Compound & Symmetry & Case & Functional & Remark & Result \\
\hline
Li2AgP & P63/mmc & - & PET-OMat-S (machine-learned potential) & - & G$_{H}$ 31.37 GPa; aggregate Young's modulus Y (VRH) 79.10 GPa; elastic constant C$_{11}$ 123.9 GPa; elastic constant C$_{12}$ 60.50 GPa; elastic constant C$_{13}$ 8.56 GPa; elastic constant C$_{33}$ 106.4 GPa \\
Al3In & I4/mmm & Cd substituting for Al (site 2 of 2), 1 in 24 & DFT (PBEsol) & - & DOS within ~0.4 eV of E$_{F}$ 0.420 states/eV per atom \\
Al$_{5}$InN$_{6}$ & P2/m, monoclinic & neutral aluminum vacancy defect (VAl) (site 2 of 3), 24-atom supercell, referenced to the pure elements & LAK & doubtful: it includes the strain energy of another functional's geometry & formation energy E$_{f}$ 7.21 eV \\
ilmenite MgSnO$_{3}$ & - & (0001) slab, film 4.6 angstroms in thickness & DFT (PBE) & doubtful: it includes the strain energy of another functional's geometry & surface energy σ 0.94 J/m^2 \\